Simulation summary

Cu3Ni3C2 [R32], 1/1 superlattice / TM / calculated band gap: 0.00 eV
Hf3Zr3Ge2N [P31m], 1/1 superlattice / DFT (LDA) / calculated band gap: 0.00 eV
LaBr2I [P21/m] / DSH / calculated band gap: 4.64 eV
In2AlPBi2 [I-4m2] / DFT-PBEsol / calculated band gap: 0.00 eV